{"compound": "α-hydrogen elimination Ru(C2H5)Cp(CO)2* → Ru(CH3CH)Cp(CO)2* + H* over Ru(10-15) precovered with 8.9 CO per nm²", "system": "simulation cell of 1.69 nm² in the surface plane", "method": "harmonic transition-state theory on r²SCAN+rVV10//rev-vdW-DF2", "remark": "the same calculation in rev-vdW-DF2 missed its lab check on clean surfaces' barriers; any barrier to entering the layer is left out; may be too fast, as any rise to the separated fragments isn't counted", "log10 of the reactive sticking coefficient at 300 °C, neglecting site blocking by the layer": 0.0}
{"compound": "the reaction CH3CH(CH3)OH* → CH3CH(CH2)OH* + H* on Rh(111) precovered with 1.3 hfac per nm²", "system": "1.57 nm² cell, hfac: hexafluoroacetylacetonate", "method": "harmonic transition-state theory on optB88-vdW//rev-vdW-DF2", "remark": "the same calculation in rev-vdW-DF2 missed its lab check on clean surfaces' barriers; any barrier to entering the layer is left out; may be too fast, as any rise to the separated fragments isn't counted", "log10 of the reactive sticking coefficient at 300 °C, neglecting site blocking by the layer": 0.0}
{"compound": "the reaction (CH3)2NNH2* → CH3N(CH2)NH2* + H* on Ir(111) precovered with 1.9 (Cp) per nm²", "system": "1.61 nm² cell", "method": "harmonic transition-state theory on rev-vdW-DF2", "remark": "this method missed its lab check on clean surfaces' barriers; the layer has a lower arrangement that the search missed; any barrier to entering the layer is left out; may be too fast, as any rise to the separated fragments isn't counted", "log10 of the reactive sticking coefficient at 300 °C, neglecting site blocking by the layer": -0.1}
{"compound": "the reaction Mo(CH2CHCH2)Cp(CO)2* → Mo(CH2CHCH2)(CO)2* + (Cp)* on Mo(321) precovered with 10.8 O per nm²", "system": "1.67 nm² cell", "method": "harmonic transition-state theory on r²SCAN+rVV10//rev-vdW-DF2", "remark": "the same calculation in rev-vdW-DF2 missed its lab check on clean surfaces' barriers; the barrier may be far too high, as the path may not begin at the reactant's lowest pose; the layer rearranges into a higher form than its reference, and a lower one may exist; the path may rise further; any barrier to entering the layer is left out; only an estimate, as no saddle converged; may be too fast, as any rise to the separated fragments isn't counted", "log10 of the reactive sticking coefficient at 300 °C, neglecting site blocking by the layer": -7.5}